Simulation summary

CaZnO2 (P3m1), -1% biaxial strain in the (0001) plane
functional: PET-OMat-S (machine-learned potential)
cell volume per atom: 12 Å3/atom

rock-salt ScN, (001)-plane biaxial strain: -1.5%
functional: DFT-LDA
lowest zone-center optical phonon frequency (negative if imaginary): 281.4 cm-1

collapsed tetragonal CaFe2As2 (I4/mmm), -2.4% biaxial strain in the (110) plane, other dimensions held
functional: DFT (PBEsol)
mean nearest-neighbour distance: 2.414 Å
shortest As–X distance (X in the first shell): 2.261 Å
longest As bond length in the first coordination shell: 2.261 Å

NiCu5 (C2/m), -0.75% biaxial strain in the (001) plane
functional: DFT (PBEsol)
longest Ni bond length in the first coordination shell: 2.519 Å
out-of-plane strain ε_⊥ for the (001) orientation: 0.539 %